crystal, system, functional, remark, result
SiCl3CH3 on Si-terminated CoSi2(111), -, r²SCAN+rVV10//rev-vdW-DF2, the same calculation in rev-vdW-DF2 missed its lab check, "ΔE_ads (negative for stable adsorption) -0.43 eV; formation energy with CH4(g), SiH4(g), HCl(g) and H2(g) as reference species -2.92 eV"
adsorbed methanol on the bare (0001) surface of ruthenium, "adsorbed without dissociation, 0.99/nm²", rev-vdW-DF2, the same calculation in r2SCAN+rVV10 missed its lab check, binding energy to the surface (negative if bound) -0.76 eV
"pyridine adsorbed on fluorinated monoclinic HfO2(001), with 7.6 bridging F per nm²", "adsorbed without dissociation, 0.95/nm²", RPA@PBEsol//r²SCAN+rVV10, "not checked against measurements; one of several forms of this termination; the surface is metastable, as it has a lower form", binding energy to the surface (negative if bound) -1.49 eV
RuCp2 adsorbed on β-Si3N4(0001) with 6.0 F and 6.0 NH per nm², "adsorbed without dissociation, 0.67/nm²", r²SCAN+rVV10, not checked against measurements, binding energy to the surface (negative if bound) -0.54 eV
adsorbed CH3NCH2 on Al/Sc-terminated Al3Sc(111), -, optB88-vdW//rev-vdW-DF2, the same calculation in rev-vdW-DF2 missed its lab check, "ΔE_ads (negative for stable adsorption) -2.06 eV; ΔE_f (vs. CH4(g), NH3(g), H2(g)) 0.99 eV"
adsorbed atomic Br on Si-terminated Mo5Si3(110), -, RPBE//rev-vdW-DF2, the same calculation in rev-vdW-DF2 missed its lab check, ΔE_ads (negative for stable adsorption) -2.90 eV; formation energy with HBr(g) and H2(g) as reference states -1.30 eV
H2S on α-cristobalite SiO2 (101) with 4.9 Si-H groups per square nanometre, "adsorbed without dissociation, 0.61/nm²", rev-vdW-DF2//r²SCAN+rVV10, not checked against measurements, binding energy to the surface (negative if bound) -0.19 eV
"SiH3(NiPr2) adsorbed on a free monolayer of MoS2, with one top S in 16 missing", "coverage 0.72 per nm², intact", HSE06-D3//r²SCAN+rVV10, not checked against measurements, binding energy to the surface (negative if bound) -0.79 eV
"MeOH adsorbed on TiN(111), with a full layer of NH in the places of the next N", "adsorbed without dissociation, 1.08/nm²", RPA@PBEsol//r²SCAN+rVV10, not checked against measurements; an idealized termination, binding energy to the surface (negative if bound) -0.32 eV
atomic H on m-ZrO2(001) with 7.5 bridging OH per nm² (hydroxylated surface), areal density of adsorbates: 0.93 nm⁻², rev-vdW-DF2//r²SCAN+rVV10, not checked against measurements, binding energy to the surface (negative if bound) -1.02 eV; ΔE_ads relative to ½ H2(g) 1.41 eV
atomic Br coadsorbed with 10.7 preadsorbed O atoms per nm² on Mo(110), A = 1.12 nm², RPBE//rev-vdW-DF2, the same calculation in rev-vdW-DF2 missed its lab check on clean surfaces; the layer has a lower arrangement that the search missed, ΔE_ads (negative for stable adsorption) -2.91 eV; ΔΔE_ads vs. clean surface (positive = weaker binding) 0.54 eV
"tBuNH2 adsorbed on hydroxylated anatase TiO2(001), with 4.7 terminal OH per nm²", "coverage 0.78 per nm², intact", HSE06-D3//r²SCAN+rVV10, "not checked against measurements; the real surface's reconstruction is left out; at best metastable, as a reacted form is lower in r2SCAN+rVV10", binding energy to the surface (negative if bound) -1.24 eV
"SiH2Cl2 adsorbed on Si0.5Ge0.5(100)-(2×1), with one H on each dimer atom", "coverage 0.82 per nm², intact", RPBE-D3//r²SCAN+rVV10, not checked against measurements; one random arrangement of the alloy, binding energy to the surface (negative if bound) -0.30 eV
RhCl(PF3)2 adsorbed on NH-precovered Rh(111) with 3.8 NH per nm², A = 1.57 nm², RPBE//rev-vdW-DF2, the same calculation in rev-vdW-DF2 missed its lab check on clean surfaces; it may split as it lands, ΔE_ads (negative for stable adsorption) -1.51 eV; ΔΔE_ads vs. clean surface (positive = weaker binding) -0.02 eV
Ge(100)-(2×1) with one H on each dimer atom and adsorbed HBr, "adsorbed without dissociation, 0.78/nm²", HSE06-D3//r²SCAN+rVV10, not checked against measurements, binding energy to the surface (negative if bound) -0.29 eV
O2 adsorbed on a bare RuAl(110) slab, "adsorbed without dissociation, 1.00/nm²", r²SCAN+rVV10, "this method missed its lab check; at best metastable, as a reacted form is lower in r2SCAN+rVV10", binding energy to the surface (negative if bound) -2.13 eV
SiH2Br2 adsorbate on a Mo/Si-terminated (110) slab of tetragonal MoSi2, -, optB88-vdW//rev-vdW-DF2, "the same calculation in rev-vdW-DF2 missed its lab check; a pose with a barely broken bond is lower; some starts fell apart, so it may be short-lived", "ΔE_ads (negative for stable adsorption) -1.98 eV; ΔE_f (vs. HBr(g), SiH4(g), H2(g)) -3.55 eV"
H2 on the Si-terminated (111) surface of C54-phase TiSi2, -, rev-vdW-DF2, this method missed its lab check, ΔE_ads (negative for stable adsorption) -0.05 eV
AlCl3/amorphous Al2O3 adsorption system with a bare substrate, "adsorbed without dissociation, 0.90/nm²", HSE06-D3//r²SCAN+rVV10, "not checked against measurements; partly dissociated, with a bond stretched by over 18%; one small patch, and a learned potential made the glass; counts from the monomer, though the vapour can be largely dimers; a bond of the surface opens", binding energy to the surface (negative if bound) -3.62 eV
Al(N(CH3)2)2F adsorbed on Al/Rh-terminated RhAl(110), -, RPBE//rev-vdW-DF2, the same calculation in rev-vdW-DF2 missed its lab check, ΔE_ads (negative for stable adsorption) -1.20 eV; E_f [Al(s)/CH4(g)/NH3(g)/HF(g)/H2(g) references] 1.78 eV
CH3I adsorbed on Al/Ni-terminated NiAl(110), -, RPBE//rev-vdW-DF2, the same calculation in rev-vdW-DF2 missed its lab check, "ΔE_ads (negative for stable adsorption) 0.10 eV; ΔE_f (vs. CH4(g), HI(g), H2(g)) 0.83 eV"
adsorbed CO on unpassivated Si(100) with a p(2×2) buckled-dimer reconstruction, "adsorbed without dissociation, 0.85/nm²", RPA+rSE@PBEsol//r²SCAN+rVV10, the same calculation in CCSD(T)-corrected RPA+rSE missed its lab check, binding energy to the surface (negative if bound) -0.74 eV
TaCl5 on AlN(0001) terminated by a 3:1 mix of NH2 and NH3 on the top Al atoms, "adsorbed without dissociation, 1.00/nm²", RPBE-D3//r²SCAN+rVV10, not checked against measurements; the slab has an unscreened polarization field, binding energy to the surface (negative if bound) -0.68 eV
"BuOH adsorbed on amorphous Si2N2O with 1.7 NH2, 3.4 OH and 3.4 NH per nm²", "adsorbed without dissociation, 0.85/nm²", rev-vdW-DF2//r²SCAN+rVV10, "not checked against measurements; one small patch, and a learned potential made the glass; the surface is metastable, as it has a lower form", binding energy to the surface (negative if bound) -1.06 eV